DFT results

According to r2SCAN, Nd$_{4}$N$_{2}$S$_{3}$ (C2/m) has an energy separation ΔE to the next valence band of 0.64 eV. According to r2SCAN+rVV10, C$_{11}$H$_{15}$BO$_{3}$ (P$\bar{1}$) has an energy separation ΔE to the next valence band of 0.19 eV. According to r2SCAN, Cd2P3Cl (C2/c) has an energy separation ΔE to the next valence band of 0.47 eV. At the r2SCAN level, MgGa2TeO6 (C2/c) shows an energy separation ΔE to the next valence band of 0.00 eV. According to r2SCAN+rVV10, TlHCl2 (I4/mcm) has an energy separation ΔE to the next valence band of 0.48 eV. At the r2SCAN level, NaH$_{5}$P$_{2}$O$_{6}$ (Cc) shows an energy separation ΔE to the next valence band of 0.04 eV. At the r2SCAN+rVV10 level, C$_{14}$H$_{40}$N$_{6}$O$_{16}$ (P$\bar{1}$) shows an energy separation ΔE to the next valence band of 0.02 eV. According to r2SCAN+rVV10, TlNaFr$_{2}$I$_{6}$ (Fm$\bar{3}$m) has an energy separation ΔE to the next valence band of 0.00 eV. At the r2SCAN level, Sr2SnO2Se2 (C2/m) shows an energy separation ΔE to the next valence band of 0.47 eV. According to r2SCAN+rVV10, HgScBr3 (R-3) has an energy separation ΔE to the next valence band of 1.17 eV. According to r2SCAN+rVV10, vacancy-ordered double perovskite rubidium hexabromotellurate (Fm$\bar{3}$m) has an energy separation ΔE to the next valence band of 0.47 eV. At the r2SCAN+rVV10 level, C$_{15}$H$_{9}$N$_{3}$O$_{2}$ (P$\bar{1}$) shows an energy separation ΔE to the next valence band of 0.13 eV. At the r2SCAN level, ScLiC (F$\bar{4}$3m) shows an energy separation ΔE to the next valence band of 0.00 eV. At the r2SCAN level, ZnMoO4 (P-1) shows an energy separation ΔE to the next valence band of 0.01 eV. According to r2SCAN+rVV10, AgK$_{2}$P (Cmcm) has an energy separation ΔE to the next valence band of 0.24 eV. At the r2SCAN+rVV10 level, RbI$_{2}$ (I4/mmm) shows an energy separation ΔE to the next valence band of 0.05 eV. According to r2SCAN, LaDy3S6 (P21/m) has an energy separation ΔE to the next valence band of 0.36 eV. According to r2SCAN+rVV10, Ba$_{4}$As$_{2}$Se (Fd$\bar{3}$m) has an energy separation ΔE to the next valence band of 0.00 eV. At the r2SCAN level, Ga$_{2}$SrP$_{2}$ (P2$_{1}$/c) shows an energy separation ΔE to the next valence band of 0.07 eV. According to r2SCAN, Pt$_{3}$Mg$_{2}$O$_{8}$ (C2/m) has an energy separation ΔE to the next valence band of 0.23 eV. At the r2SCAN level, RbPTeO$_{5}$ (P$\bar{1}$) shows an energy separation ΔE to the next valence band of 0.01 eV. At the r2SCAN+rVV10 level, Bi$_{2}$AcLi$_{2}$Cs (P$\bar{3}$m1) shows an energy separation ΔE to the next valence band of 0.00 eV. According to r2SCAN+rVV10, AgBa$_{2}$O$_{2}$Cl (R$\bar{3}$m) has an energy separation ΔE to the next valence band of 0.02 eV. According to r2SCAN+rVV10, SnCs$_{2}$I$_{4}$Br$_{2}$ (C2/m) has an energy separation ΔE to the next valence band of 0.30 eV.